With r2SCAN+rVV10, we obtain for the Hf monomer at an A step (square microfacet) on Ru(0001) (remark: this method missed its lab check on barriers; the slab's magnetism may be an artefact) a hopping barrier on the upper terrace of 0.335 eV, a hopping barrier along the step's foot of 0.641 eV, a barrier for descending the step by a hop, from its upper edge of 0.818 eV, a Ehrlich-Schwoebel barrier by a hop (descent saddle less terrace saddle) of 0.973 eV, a barrier for descending the step by exchange, from its upper edge of 0.368 eV and a Ehrlich-Schwoebel barrier by exchange (descent saddle less terrace saddle) of 0.522 eV.
With PBEsol ΔSCF on r2SCAN+rVV10 geometries, we obtain for a surface Pd atom (bonded to 9 Pd, and to Ti of the adsorbate; 0.1 Å above the adsorbate-free surface's top heavy atom) beside the adsorbed product of the step Ti(NMe2)4 → Ti(NMe2)3* + NMe2* on bare (111)-oriented palladium surface (θ = 0.95 nm⁻²) (remark: its lab check passed, but had no case like this; the product may have lower forms) a core-level Pd 3d5/2 binding energy (from the Fermi level, calibrated to one measured line) of 335.62 eV and a core-level Pd 3d5/2 binding-energy shift (relative to the substrate's own line) of 0.53 eV.